## LiFePb2O6, (010)-oriented slab, about 8 Å thick (on the ordered crystal's own axes), with Zr for the outermost Pb
DFT (PBEsol) results
magnetization M: 0.26 μB per atom

## zircon-type HfSiO4, (110) surface, 4.6 Å film
PBE0@PBE results
calculated E_gap: 6.55 eV
expt.: bulk HfSiO4 (amorphous): band gap = 6.0 eV

## orthorhombic Sc2SbBi (Pbcm)
DFT-LDA results
remark: doubtful: it includes the strain energy of another functional's geometry
formation energy per atom: -0.92 eV/atom

## hexagonal CuIn (P6/mmm), (10-10) surface, 15.3 Å film
DFT (r2SCAN) results
work function Φ: 4.40 eV

## orthorhombic Ca2MgAsBi (Cmc2_1)
DFT-LDA results
remark: doubtful: it includes the strain energy of another functional's geometry
formation energy per atom: -0.97 eV/atom

## orthorhombic CsRbPdS2 (Imm2)
PET-MAD-S 1.6 (machine-learned potential) results
Hill-averaged shear modulus G_H: 14.58 GPa
Hill-averaged Young's modulus: 38.34 GPa
ν_H: 0.315
polycrystalline longitudinal elastic wave velocity v_l: 3.412 km s⁻¹
shear sound speed (polycrystalline): 1.773 km s⁻¹
Debye temperature from elastic wave velocities: 194.9 K

## IrCoCuAl, (110)-oriented slab, about 8 Å thick, with Ru for the outermost Al
DFT (r2SCAN) results
remark: doubtful: the cell isn't fully relaxed
magnetization M: 0.72 μB per atom

## rhombohedral Ca2IrSi (R3m), neutral missing Ir atom (v_{Ir}), 28-atom cell
hybrid DFT (HSE06) results
D(E) averaged from about 0.4 eV below to about 0.4 eV above E_F: 0.593 states/eV per atom

## HfGe2BiO8 (I-4m2), (100) surface, 10.2 Å film
r2SCAN+D3(BJ) results
D(E) averaged from about 0.2 eV below to about 0.2 eV above E_F: 0.197 states/eV per atom

## tetragonal Fe5B2Si (I4/mcm), Mn substitutional on Si (Mn_{Si}), 1 in 4
DFT (PBEsol) results
remark: doubtful: it relaxed to a cell whose proportions differ from the given one's by over 8%
D(E) averaged from about 0.4 eV below to about 0.4 eV above E_F: 0.912 states/eV per atom
degree of spin polarisation around E_F: -35.82 %
total spin moment per cell: 28.26 μB
largest local spin magnetic moment μ_spin: 1.876 μB

## tetragonal MnCu3Al4 (P4/mmm), (110) surface, 6.2 Å film
HISS results
work function Φ: 4.48 eV

## cubic Y2PdGa (Fm-3m), neutral Pd antisite on the Y site (Pd_{Y}), 32-atom cell
r2SCAN+SOC results
D(E) averaged from about 0.4 eV below to about 0.4 eV above E_F: 0.589 states/eV per atom

## VW2GeSi5 (Fmm2), (010) surface, 20.4 Å film
r2SCAN+rVV10 results
remark: doubtful: it includes the strain energy of another functional's geometry
surface energy σ: 2.75 J/m^2

## Cu2O (P43212), (101) surface, 7.0 Å film
hybrid DFT (HSE06) results
remark: doubtful: the cells may differ in a second way, such as a distortion that only some of them made, so their differences needn't come from the stated change
calculated E_gap: 1.58 eV
expt.: bulk Cu2O (phase not stated): band gap = 2.17 eV (cubic)

## Rh2Si (Pnma), (010) surface, 7.8 Å film
SCAN+rVV10 results
work function Φ: 4.94 eV

## trigonal Mg2SiO4 (P-3m1), Br substitutional on O (Br_{O}) (site 1 of 2), 1 in 24
DFT (PBEsol) results
remark: doubtful: the cell isn't fully relaxed
substitution energy: 9.31 eV

## rutile-type IrO2, Re substitutional on Ir (Re_{Ir}), 1 in 8
HSEsol results
largest local spin magnetic moment μ_spin: 0.651 μB

## tetragonal InTe (I4/mcm), (101) surface, 10.8 Å film
WC results
remark: doubtful: it includes the strain energy of another functional's geometry
surface energy σ: 0.46 J/m^2

## hexagonal NbAuAl (P6_3/mmc)
DFT (PBEsol) results
V/N: 16.4 Å³ per atom

## orthorhombic Th2Tl2Au2Se5S (Amm2)
PBE0 results
remark: doubtful: it includes the strain energy of another functional's geometry
ΔE_mix vs. Cmcm ThTlAuSe3 and Cmcm ThTlAuS3: 0.216 meV/atom

## RuAl12 (Im-3), (001) surface, 7.5 Å film
DFT (PBEsol) results
work function Φ: 3.95 eV

## Ba2PoMnO6 (Fm-3m), (110) surface, 11.6 Å film
r2SCAN+rVV10 results
remark: not the ground state
magnetization M: 0.30 μB per atom

## monoclinic Zr5NbC6 (C2/m), (010) surface, 9.8 Å film
optPBE-vdW results
remark: doubtful: it includes the strain energy of another functional's geometry
surface energy σ: 3.29 J/m^2

## cubic ScRuNiZn (F-43m), La substitutional on Sc (La_{Sc}), 1 in 8
mBEEF results
remark: doubtful: it includes the strain energy of another functional's geometry
substitution energy: 1.38 eV

## monoclinic CsLiCd3O4 (Cm), neutral missing Cd atom (v_{Cd}) (site 1 of 3), 27-atom cell
hybrid DFT (HSE06) results
total spin moment per cell: 2 μB
largest local spin magnetic moment μ_spin: 0.852 μB

## monoclinic BaAu3Si (C2/m), Hf substitutional on Ba (Hf_{Ba}), 1 in 6
SOGGA results
remark: doubtful: it includes the strain energy of another functional's geometry
substitution energy: 2.10 eV

## cubic MnRuNiAl (F-43m), Fe substitutional on Ru (Fe_{Ru}), 1 in 8
rMS-RPBEl results
D(E) averaged from about 0.4 eV below to about 0.4 eV above E_F: 0.584 states/eV per atom
degree of spin polarisation around E_F: 80.44 %
total spin moment per cell: 32.1 μB
largest local spin magnetic moment μ_spin: 3.274 μB

## orthorhombic CaPtSb (Pnma), Bi substitutional on Sb (Bi_{Sb}), 1 in 8
DFT (PBEsol) results
substitution energy: 0.63 eV

## cubic CaLaCuGa (F-43m), (110) surface, 7.7 Å film
DFT (r2SCAN) results
average nearest-neighbor distance ⟨d_NN⟩: 3.041 Å
vertical distance between the film's topmost and bottommost nuclei: 5.323 Å
minimum interatomic distance: 2.861 Å

## Mg5Zn7Ge6O24 (P1)
DFT (PBEsol) results
relative permittivity ε_r (electronic contribution, averaged over directions): 3.258
directionally averaged long-wavelength refractive index: 1.805

## ZrTiV2Si8 (P1), neutral N interstitial, 36-atom cell
HISS results
D(E) averaged from about 0.4 eV below to about 0.4 eV above E_F: 0.284 states/eV per atom

## orthorhombic ordered In0.5Al0.5Se (Pmn2_1)
AM05 results
average electron effective mass: 0.26 m_e